Computed values

Within DFT (r2SCAN), a neutral W vacancy in W2MoCrN4 (space group P-3m1) (32-atom cell) (remark: doubtful: the cells may be in different spin or electronic states, so their differences needn't come from the stated change) is found to have a net magnetic moment of the simulation cell (spin only) of 11.6 μ_B.
tetragonal CSi3 (space group P-4m2, #115) was studied in DFT (PBE) (remark: doubtful: it includes the strain energy of another functional's geometry), where its ΔH_mix from the Fd-3m end members C and Si equals 243.4 meV per atom.
Within PBE+D3(BJ), a Sr2PbO4-type Cd2O4Sn(010) slab (5.0 Å film) is found to have an electron affinity (EA) of 4.68 eV.
a hexagonal NiTe(10-10) slab (10.3 Å film) was studied in PET-OMat-S (machine-learned potential), where its surface energy σ equals 0.45 J m-2.